O vacancy near the interface of monoclinic HfO<sub>2</sub>(001) on amorphous SiO<sub>2</sub>, within a-SiO<sub>2</sub>, 3.4 Å beyond interface 1, first shell of 2 Si by HSE (remark: one site in one model) => net spin moment (charge state +1) 1 μB, shortest distance across the vacancy, Si-Si (charge state +1) 5.26 Å, largest Hirshfeld spin of one atom, on Si (charge state +1) 0.70 μB
the gas-phase dissociative electron attachment e⁻ + RuCl3(NH2) → RuCl2(NH2)⁻ + Cl by B2GP-PLYP-D3(BJ)//ωB97X-D3(BJ) (remark: not checked against measurements) => thermochemical threshold energy at 0 K 0.35 eV
Ag_2/(2×2)-O/Ru(0001) (θ_O = 0.25 ML, O at hcp sites), lowest-energy geometry found, no chemical reaction with the support by RPBE (remark: the same calculation in r2SCAN+rVV10 missed its lab check) => binding energy per atom against isolated adatoms (positive if bound) 0.00 eV, energy to detach one atom as an isolated adatom 0.00 eV, energy per atom relative to the bulk metal 0.33 eV, binding energy per atom against free atoms (positive if bound) 1.68 eV
hydroxylated rutile SnO2(110), with 4.7 terminal OH and 4.7 bridging OH per nm², surface O atom (bonded to H and Sn; accepting an H bond from O; level with the surface's top heavy atom; one of 6 alike) by PBEsol ΔSCF on r2SCAN+rVV10 geometries (remark: its lab check passed, but had no case like this) => core-level O 1s binding energy (from the vacuum level, calibrated to one measured line) 536.59 eV, core-level O 1s binding-energy shift (relative to the substrate's own line) 0.65 eV
Mo(110) (clean surface), reaction SiH3(NiPr2) → SiH2(NiPr2)* + H* (SiH3(NiPr2) = (diisopropylamino)silane) at a full inhibitor layer of aniline (bound by aniline → C6H6N* + ½ H2; 2.6 per nm²), less one molecule per cell,, cell footprint 1.54 nm² by rev-vdW-DF2//r2SCAN+rVV10 (remark: not checked against measurements; from a constrained structure, not a true saddle; the true top may be higher) => transition-state energy (relative to the separated reactants) -2.97 eV, activation barrier (from the adsorbed state) 0.18 eV
cubic boron phosphide, C incorporated on the P sublattice, defects of charge -1 at 1 × 10²⁰ cm⁻³, no scattering by free electrons or holes by HSE06 (partly with r2SCAN force constants) + T-matrix and Boltzmann transport (remark: the same calculation in r2SCAN missed its lab check on dopants that give free carriers; from a small supercell, whose images affect the defect strongly) => lattice thermal conductivity at 300 K (free paths limited by boundaries to 20 nm) 31.3 W/(m K), lattice thermal conductivity at 300 K (free paths limited by boundaries to 100 nm) 87.5 W/(m K), lattice thermal conductivity at 300 K (free paths limited by boundaries to 1000 nm) 218 W/(m K)
Si(111), with one CH3 on each top Si atom, recoil ejection of H from the surface, kick along the outward normal to the H atom, which has 1 H-C bond to the surface and is outermost, 1.15 nm² cell at 0 K by r2SCAN+rVV10 on r2SCAN geometries (remark: the same calculation in r2SCAN missed its lab check on differences between elements' cohesive energies) => frozen-atom removal energy (to take neutral H far away with every atom frozen) 4.64 eV
interstitially incorporated Al in amorphous Ru<sub>50</sub>Ti<sub>50</sub>, starting positions at the largest voids, after relaxation, mean over sites by r²SCAN (remark: a learned potential made the glass) => Bader charge of Al (at rest) 1.41 e, Bader volume of Al (at rest) 8.6 Å³, magnetic moment of Al (at rest) 0.0 μB, distance from Al to its nearest atom (at rest) 2.52 Å
amorphous HfO2 between TiN(001) electrodes with 5.2 more O per nm², O vacancy (4.2 Å into the amorphous HfO2 from the electrode's outer plane; nearest its centre are O at 2.0 Å, Hf at 2.1 Å and O at 2.2 Å) in a stack by PBEsol on r2SCAN geometries (remark: atoms' shifts narrowly missed their lab check; one small model of the interface; the stack has a lower, rebuilt form; includes a wider rearrangement of the stack) => initial-state Hf 4f binding-energy shift caused by the defect (one atom 3.6 Å from the defect's centre) 0.58 eV, initial-state O 1s binding-energy shift caused by the defect (one atom 3.6 Å from the defect's centre) -0.18 eV, initial-state O 1s binding-energy shift caused by the defect (one atom 3.7 Å from the defect's centre) 0.28 eV, initial-state Hf 4f binding-energy shift caused by the defect (one atom 3.7 Å from the defect's centre) -0.06 eV
the gas-phase reaction Zr(N(CH3)2)4 + Si(NH2)4 → Zr(NHSi(NH2)3)(N(CH3)2)3 + HN(CH3)2, second reactant: a molecular model of an amino group; surface modeled: silicon nitride by PBE0-D3(BJ)//ωB97X-D3(BJ) (remark: not checked against measurements; another of the model's groups binds in the highest saddle, which may lie too low) => activation enthalpy at 298 K (from separated reactants, singlet path) -25.2 kJ/mol
a-In–Ga–Zn–O with cation ratio In:Ga:Zn = 1:2:1, O atom (neighbours Zn at 1.91 Å (which has 4 O), Ga at 1.93 Å (4 O), Zn at 2.14 Å (5 O), In at 2.15 Å (6 O); 3.28 Å from the defect) at an O vacancy (charge +1; the missing O was bonded to 1 In, 1 Ga and 1 Zn; nearest metals Ga at 2.0 Å, Zn at 2.0 Å, In at 2.9 Å, Ga at 3.1 Å and Ga at 3.2 Å) by HSE06 on r2SCAN geometries (remark: not checked against measurements; a learned potential made the glass; this form is never the stable one in HSE06) => isotropic ¹⁷O hyperfine coupling -24.9 MHz, principal ¹⁷O hyperfine value (smallest in size) -17.4 MHz, principal ¹⁷O hyperfine value (middle in size) -17.4 MHz, principal ¹⁷O hyperfine value (largest in size) -39.9 MHz
Er-doped polar orthorhombic ZrO<sub>2</sub> (Pca2₁) with Er on 12.5% of cation sites and charge-compensating vacancies on 3.12% of O sites, 0 GPa, Zr<sub>28</sub>Er<sub>4</sub>O<sub>62</sub> quasirandom supercell, single configuration by r2SCAN+rVV10 (remark: not checked against measurements; a more distorted form of the stress-free polar phase is lower) => mean optical permittivity 4.87
α-cristobalite SiO<sub>2</sub>(101) slab with single (Q3) silanols at a coverage of 4.9 nm⁻², F atom (bonded to Sn; one of 2 alike) of intact adsorbed SnF4, surface coverage 0.61 nm⁻² by PBEsol ΔSCF on r2SCAN+rVV10 geometries (remark: its lab check passed, but had no case like this) => core-level F 1s binding energy (from the vacuum level of the adsorbate-free surface, calibrated to one measured line) 690.73 eV
0.25 ML O(fcc)/Ir(111)-(2×2), O atom (in OH; bonded to H, and to Ir of the surface) of reacted EtCOOH (split into C3H5O (on Ir and O) and OH (on Ir)), surface coverage 0.98 nm⁻² by PBEsol ΔSCF on r2SCAN+rVV10 geometries (remark: not checked against measurements; other products may be lower) => core-level O 1s binding-energy shift (relative to O bonded to H and C in gaseous EtCOOH, after adding the adsorbate-free surface's work function) -4.47 eV
1L-GeSe in the SnS-type phase, at -2% strain along the zigzag axis with the other axis held, in a form with no polar shift, on the polar form's lattice by DFT-LDA (remark: not checked against measurements) => energy relative to the polar form 26.30 meV per 4-atom cell
solid Os(C7H8)(C6H8) (C7H8 has SMILES Cc1ccccc1, C6H8 has SMILES C1=CCCC=C1), molecular crystal, space group P-1, 2 formula units per primitive cell, hypothetical packing copied from the Ru analogue by PBE0-D4//rev-vdW-DF2 (remark: the same calculation in rev-vdW-DF2 missed its lab check on differences between like compounds; melting and decomposition are ignored; this method overstates metal-organics' vapor pressures, on average over tenfold) => log10 of the vapor pressure in Pa (25 °C) 0.9, log10 of the vapor pressure in Pa (50 °C) 2.1, log10 of the vapor pressure in Pa (100 °C) 4.0, log10 of the vapor pressure in Pa (150 °C) 5.4, sublimation temperature at a vapor pressure of 1 Torr 324 K